DFT results

Calculations on orthorhombic lanthanum nickel arsenide (LaNiAs2) in No. 63 with r²SCAN yield a compression modulus of 99 GPa.
Calculations on cubic europium gadolinium uranium oxide (Eu2GdUO6) in No. 225 with r²SCAN+U yield a calculated lowest direct bandgap of 1.13 eV and a calculated electronic band gap Eg with SOC included of 0.81 eV.
Calculations on triclinic C19H11N3 in No. 2 with r²SCAN+rVV10 yield an E(VB) − E(VB−1) of 0.26 eV.
With r²SCAN, we obtain for tetragonal Heusler Rh2FeSn a shear modulus of 84.2 GPa, a Young's modulus (Y) of 222 GPa, a Poisson's ratio ν of 0.32, a mass per unit volume of 10.6 g/cm^3, a bulk modulus (K) of 200 GPa and a universal elastic anisotropy (AU) of 0.33.
With r²SCAN+rVV10, we obtain for KCrP2SeS6 in C2 a calculated band gap of 2.13 eV.
Calculations on rhombohedral K2BiSi3O9 in No. 146 with r²SCAN yield a mean net atomic charge of K from Bader analysis of 0.89 e, a mean net atomic charge of Bi from Bader analysis of 2.40 e, a mean net atomic charge of Si from Bader analysis of 3.32 e and a mean net atomic charge of O from Bader analysis of -1.57 e.
With r²SCAN, we obtain for monoclinic Ga-Al compound Ga5Al7 in No. 12 a Ga 4s projected DOS at the Fermi level (states/eV per Ga atom) of 0.11, a Ga 4p projected DOS at the Fermi level (states/eV per Ga atom) of 0.24 and an Al 3p projected DOS at the Fermi level (states/eV per Al atom) of 0.23.
Calculations on SrCuScTe3 in P21/m with r²SCAN+rVV10 yield a dNN(Cu–Te) of 2.65 Å, a dNN(Sc–Te) of 2.87 Å and a dNN(Sr–Te) of 3.31 Å.